DFT results

[HISS] near-interface C dangling bond with three Si back-bonds at Al₂O₃/4H-SiC(0001), 1.0 Å into the 4H-SiC from interface 2, the C face, (000-1), of 4H-SiC against Al2O3, total charge +1, reaction: among the atoms of C-H + H on an anion, a step that breaks C-H, O-Al and O-H and forms C-H, O-H and Al-O (remark: one path at one site in one model; a more direct path may be much lower; not checked against measurements): energy of the transition state relative to the neutral dangling bond alone, H2 in the gas and a hole at the valence edge of 4H-SiC = -1.37 eV
[HISS] a C dangling bond (backed by three C, a C on a Si site of the top layer) near the interface of SiO2 on the polar faces of 4H-SiC (model 4), 0.9 Å into the 4H-SiC from interface 1, the Si face, (0001), of 4H-SiC against SiO2, total charge +1, reaction: C-H + H in a bond of the channel → bare C + H2 (remark: one path at one site in one model; the bonds that change differ from those named; the same calculation in HSE06 missed its lab check): energy of the transition state relative to the neutral dangling bond alone, H2 in the gas and a hole at the valence edge of 4H-SiC = -0.76 eV, energy of the final state relative to the neutral dangling bond alone, H2 in the gas and a hole at the valence edge of 4H-SiC = -1.54 eV